DFT results

Formula; Space group; Theory; Electron effective mass [m_e]
C32H16Cl2GeN8; P-1; r2SCAN+rVV10; 2.60
monoclinic RbCmW2O8; C2/c; r2SCAN; 4.00
triclinic Sr3MoO6; P1; r2SCAN; 2.80
trigonal FrK2F3; P-3m1; r2SCAN; 0.42
Cu2HgI2Cl2; P2; r2SCAN+rVV10; 0.29
tetragonal CsPb(BF4)Br2; P-4m2; r2SCAN+rVV10; 0.80
cubic NaBa2PuO6; Fm-3m; r2SCAN; 23.00
K2ZnH4; Pnma; r2SCAN; 0.79
triclinic C8H8N8S2Zn; P-1; r2SCAN+rVV10; 6.00
monoclinic C8H16Au2N8Ni; C2/m; r2SCAN+rVV10; 0.47
monoclinic SrY2RhO6; P21/c; r2SCAN; 26.00
orthorhombic Na2LiAlAs2; Cmce; r2SCAN; 0.43